Simulation summary

formula & symmetry & system & functional & remark & result \\
\hline
Sc4HfPd5 & P4/mmm, no. 123 & - & r²SCAN & - & energy of formation -0.87 eV/atom \\
Ag5Al7 & Pm & Au substituting for Ag (site 1 of 4), 1 in 10 & r²SCAN+rVV10+SOC & - & substitution energy -0.62 eV \\
MnFe7 & I4/mmm, no. 139 & - & vdW-DF2 & - & net moment 1.99 μB/atom \\
PtPdIn & C2/m, no. 12 & neutral Pt vacancy (next to 6 In, 4 Pd and 2 Pt), cell size N_atoms = 36 & r²SCAN & - & density of states within about 0.4 eV of the Fermi level 0.351 states/eV per atom \\
CsZn4P2As & P4/mmm & B substituting for Zn, 1 in 16 & r²SCAN & - & lattice constant a 4.106 Å; lattice constant c 10.36 Å; mean distance from the doped site to its 8 nearest neighbours 2.570 Å; change in volume per atom -1.294 % \\
Zn2CdTe3 & Cmc21, no. 36 & (100)-oriented surface, film thickness 13.1 Å & SG4 & doubtful: it includes the strain energy of another functional's geometry & surface energy 0.24 J/m2 \\
LiLaSn2 & Cmcm, no. 63 & (001)-oriented surface, film thickness 11.3 Å & HSE03 & - & calculated band gap 0.00 eV \\
AuCNS & C2/c, no. 15 & - & AM05 & - & calculated band gap 2.43 eV \\